nickel chromium tin oxide (NiCr$_{2}$SnO$_{6}$) (R3) / r2SCAN (remark: doubtful) / hole effective mass m$_{h}$* harmonically averaged over directions: 4.279 m_0
As1 Cd1 In2 P3 Si1 (Cm) / PBEsol / hole effective mass m$_{h}$* harmonically averaged over directions: 0.220 m_0 / shear modulus (VRH average): 33.74 GPa / VRH Young's modulus: 87.25 GPa / frequency of the highest optical mode at Γ in the computed cell: 450.5 cm-1 / excess enthalpy over a mechanical mixture of I$\bar{4}$2m CdIn$_{2}$SiAs$_{4}$ and I$\bar{4}$2m CdIn$_{2}$SiP$_{4}$: 2.993 meV atom⁻¹ / Hill-averaged Poisson ratio: 0.293
Al7 As4 Sb3 (R3m) / LDA / hole effective mass m$_{h}$* harmonically averaged over directions: 0.252 m_0
Ge1 O8 Zr3 (Pmmm) / BEEF-vdW / hole effective mass m$_{h}$* harmonically averaged over directions: 2.251 m_0 / shear modulus (VRH average): 90.97 GPa / VRH Young's modulus: 234.8 GPa / Hill-averaged Poisson ratio: 0.290 / longitudinal sound speed in the polycrystalline material: 7.639 km s⁻¹
Ag1 Ba1 Na1 Pb1 Se4 (I$\bar{4}$) / r2SCAN / hole effective mass m$_{h}$* harmonically averaged over directions: 1.313 m_0
As2 S1 Te2 (R$\bar{3}$m) / r²SCAN+D3(BJ) (remark: doubtful) / hole effective mass m$_{h}$* harmonically averaged over directions: 0.293 m_0
cesium silver gold selenide (CsAgAu$_{2}$Se$_{2}$) (C2/m) / LDA / hole effective mass m$_{h}$* harmonically averaged over directions: 0.345 m_0
Ag1 Cu1 Rb2 Se4 Zn2 (C2/m) / r2SCAN (remark: doubtful) / hole effective mass m$_{h}$* harmonically averaged over directions: 0.806 m_0
S2 Sb2 Se1 (R$\bar{3}$m) / r²SCAN+rVV10 (remark: doubtful) / hole effective mass m$_{h}$* harmonically averaged over directions: 0.816 m_0
zinc thorium nitride (ZnThN$_{2}$) (Pmmn) / rVV10+SOC / hole effective mass m$_{h}$* harmonically averaged over directions: 1.457 m_0 / shear modulus (VRH average): 43.15 GPa / VRH Young's modulus: 113.2 GPa / frequency of the highest optical mode at Γ in the computed cell: 568.9 cm-1 / Hill-averaged Poisson ratio: 0.311 / longitudinal sound speed in the polycrystalline material: 4.306 km s⁻¹
lutetium aluminum gallium nitride (Lu$_{2}$AlGaN$_{4}$) (C2/m) / LDA (VWN) / hole effective mass m$_{h}$* harmonically averaged over directions: 0.419 m_0
magnesium zinc selenide (MgZnSe$_{2}$) (Pmn2$_{1}$) / MS1 (remark: doubtful: it relaxed to a cell whose proportions differ from the given one's by over 8%) / hole effective mass m$_{h}$* harmonically averaged over directions: 0.436 m_0
Au4 H4 S3 Se1 (Cm) / HSE06+D3(BJ) / hole effective mass m$_{h}$* harmonically averaged over directions: 0.348 m_0 / shear modulus (VRH average): 6.33 GPa / VRH Young's modulus: 17.50 GPa / frequency of the highest optical mode at Γ in the computed cell: 2535 cm-1 / Hill-averaged Poisson ratio: 0.382
B1 Mg1 N3 Sr2 (P4/mmm) / PBEsol / hole effective mass m$_{h}$* harmonically averaged over directions: 0.892 m_0 / shear modulus (VRH average): 24.43 GPa / VRH Young's modulus: 66.45 GPa / C$_{11}$: 163.1 GPa / C$_{12}$: 28.81 GPa
potassium rubidium telluride (KRbTe) (F$\bar{4}$3m) / LDA (remark: doubtful) / hole effective mass m$_{h}$* harmonically averaged over directions: 2.321 m_0
Zn4SeTe3 (I-42m) / r2SCAN / hole effective mass m$_{h}$* harmonically averaged over directions: 0.239 m_0
Sr2BN2H (R-3m) / PBEsol (remark: doubtful) / hole effective mass m$_{h}$* harmonically averaged over directions: 4.174 m_0
Cs2Bi2O5 (P1) / AM05 (remark: doubtful) / hole effective mass m$_{h}$* harmonically averaged over directions: 2.073 m_0
As2 Ba2 O1 Sr2 (I4/mmm) / AK13 / hole effective mass m$_{h}$* harmonically averaged over directions: 0.478 m_0
Cd3 Mg3 S4 Se2 (P4mm) / BEEF-vdW / hole effective mass m$_{h}$* harmonically averaged over directions: 0.651 m_0
Ge1 O6 Sn1 Ti1 (P312) / PBEsol / hole effective mass m$_{h}$* harmonically averaged over directions: 1.662 m_0 / shear modulus (VRH average): 104.9 GPa / VRH Young's modulus: 269.5 GPa / C$_{11}$: 369.6 GPa / C$_{12}$: 153.1 GPa
cesium potassium bismuth oxide (CsKBi$_{2}$O$_{4}$) (C2) / r2SCAN / hole effective mass m$_{h}$* harmonically averaged over directions: 1.941 m_0
Bi1 Ca2 Cd2 K4 Sb3 (Fmm2) / LDA (remark: doubtful) / hole effective mass m$_{h}$* harmonically averaged over directions: 0.609 m_0
CaZn2SSe2 (I-4m2) / PBEsol / hole effective mass m$_{h}$* harmonically averaged over directions: 0.907 m_0
SrCaAuP (F-43m) / PBEsol / hole effective mass m$_{h}$* harmonically averaged over directions: 0.129 m_0 / shear modulus (VRH average): 29.00 GPa / VRH Young's modulus: 74.07 GPa / C$_{11}$: 118.8 GPa / C$_{12}$: 23.72 GPa
barium lead strontium oxide (Ba$_{2}$PbSrO$_{4}$) (Cmmm) / HISS (remark: doubtful) / hole effective mass m$_{h}$* harmonically averaged over directions: 0.808 m_0
magnesium lead tin telluride (MgPb$_{3}$SnTe$_{5}$) (R3m) / rev-vdW-DF2 / hole effective mass m$_{h}$* harmonically averaged over directions: 0.127 m_0
Zn3HfTi2N6 (C2/m) / LAK (remark: doubtful) / hole effective mass m$_{h}$* harmonically averaged over directions: 0.385 m_0
cesium iron fluoride (CsFeF$_{6}$) (R$\bar{3}$m) / PBEsol+U / hole effective mass m$_{h}$* harmonically averaged over directions: 5.194 m_0 / maximum site-projected spin moment: 2.905 μ_B
rubidium potassium selenide (RbKSe$_{5}$) (Cm) / EV93 / hole effective mass m$_{h}$* harmonically averaged over directions: 0.522 m_0
Ba3 Ca3 S5 Se1 (Cm) / r2SCAN / hole effective mass m$_{h}$* harmonically averaged over directions: 0.592 m_0 / frequency of the highest optical mode at Γ in the computed cell: 241.0 cm-1 / excess enthalpy over a mechanical mixture of R$\bar{3}$m BaCaS$_{2}$ and R$\bar{3}$m BaCaSe$_{2}$: 3.985 meV atom⁻¹
O7 Si2 Sn1 Zr1 (C2) / PBEsol (remark: doubtful) / hole effective mass m$_{h}$* harmonically averaged over directions: 2.046 m_0